Simulation summary

Task: estimate the PBEsol result for a Si-on-Al substitution in AlB2N3 (I-4m2, tetragonal) (substitution level 1/5).
Answer: unit-cell parameter a 2.709 angstrom, unit-cell edge length c 11.82 angstrom, mean distance between the dopant and its 4 nearest neighbours 1.751 angstrom and ΔV_atom/V_atom -0.686 %

Task: estimate the PBE result for half-Heusler MnCoSb (110) (t_film = 10.3 Å).
Answer: specific surface energy 1.38 J/m2

Task: estimate the PBE result for chalcopyrite AgAlSe2 (110) (t_film = 6.4 Å).
Answer: CBM depth below vacuum 4.32 eV

Task: estimate the PBE result for Na2ClBr (R-3m).
Answer: unit-cell parameter a 4.142 angstrom, unit-cell edge length c 20.31 angstrom, ρ_calc 2.664 g/cm^3, mean nearest-neighbour distance 2.906 angstrom and closest atom–atom distance 2.881 angstrom